First-principles data

Task: estimate the r2SCAN result for a configurationally random alloy of YGa$_{0.5}$Ge$_{0.5}$ in #63.
Answer: energy of mixing -28.6 meV atom⁻¹, Ω (regular solution model) -0.229 eV per shared site, net spin magnetization 0.08 μB/atom, ρ 5.72 g/cm³ and excess volume relative to Vegard's law -0.3 %

Q: What does r2SCAN+rVV10 give for a configurationally random alloy of CuAl$_{0.35}$In$_{0.65}$Te$_2$ in #122?
A: The energy of mixing is 3.4 meV atom⁻¹, the Ω (regular solution model) is 0.060 eV per shared site, the ρ is 5.80 g/cm³ and the excess volume relative to Vegard's law is 0.0 %.

Q: What does r2SCAN give for a configurationally random alloy of Ca$_{0.25}$Sr$_{0.75}$WO$_4$ in #88?
A: The energy of mixing is 4.5 meV atom⁻¹, the Ω (regular solution model) is 0.145 eV per shared site, the ρ is 6.29 g/cm³ and the excess volume relative to Vegard's law is 0.1 %.

Task: estimate the r2SCAN+U result for a configurationally random alloy of GdGa$_{0.375}$V$_{0.625}$O$_3$ in #62.
Answer: energy of mixing 1.9 meV atom⁻¹, Ω (regular solution model) 0.041 eV per shared site, net spin magnetization 1.15 μB/atom, ρ 7.65 g/cm³ and excess volume relative to Vegard's law 0.1 %

Task: estimate the r2SCAN result for a configurationally random alloy of Ga$_{0.75}$Mn$_{0.25}$Pd$_2$ in #62.
Answer: energy of mixing 12.0 meV atom⁻¹, Ω (regular solution model) 0.192 eV per shared site, ρ 10.53 g/cm³ and excess volume relative to Vegard's law 0.0 %

Task: estimate the r2SCAN+rVV10 result for a random alloy of MgTe0.25Se0.75 in P63mc.
Answer: energy of mixing 12.4 meV atom⁻¹, Ω (regular solution model) 0.132 eV per shared site, ρ 3.46 g/cm³ and excess volume relative to Vegard's law -0.2 %

Q: What does r2SCAN give for a configurationally random alloy of Y$_{0.267}$Sc$_{0.733}$Si in #63?
A: The energy of mixing is 24.3 meV atom⁻¹, the Ω (regular solution model) is 0.248 eV per shared site, the ρ is 3.69 g/cm³ and the excess volume relative to Vegard's law is 0.4 %.

Task: estimate the r2SCAN+rVV10 result for a configurationally random alloy of Ca$_{0.745}$Pb$_{0.255}$S in #225.
Answer: energy of mixing 16.0 meV atom⁻¹, Ω (regular solution model) 0.169 eV per shared site, ρ 4.00 g/cm³ and excess volume relative to Vegard's law 0.6 %

Q: What does r2SCAN+U give for a configurationally random alloy of Rh$_{0.75}$V$_{0.25}$O$_2$ in #51?
A: The energy of mixing is 5.2 meV atom⁻¹, the Ω (regular solution model) is 0.084 eV per shared site, the ρ is 6.59 g/cm³ and the excess volume relative to Vegard's law is -0.1 %.

Task: estimate the r2SCAN result for a configurationally random alloy of Mn$_{0.5}$Ru$_{0.5}$Si in #198.
Answer: energy of mixing -2.1 meV atom⁻¹, Ω (regular solution model) -0.017 eV per shared site, net spin magnetization 0.69 μB/atom, ρ 6.94 g/cm³ and excess volume relative to Vegard's law 2.2 %

Q: What does r2SCAN+U give for a random alloy of Ni0.5Zn0.5TiO3 in R-3?
A: The energy of mixing is 0.8 meV atom⁻¹, the Ω (regular solution model) is 0.015 eV per shared site, the net spin magnetization is 0.00 μB/atom, the ρ is 5.13 g/cm³ and the excess volume relative to Vegard's law is 0.0 %.

Task: estimate the r2SCAN+rVV10 result for a configurationally random alloy of Mg$_{0.244}$Pb$_{0.756}$Se in #225.
Answer: energy of mixing 39.8 meV atom⁻¹, Ω (regular solution model) 0.431 eV per shared site, ρ 7.43 g/cm³ and excess volume relative to Vegard's law 1.4 %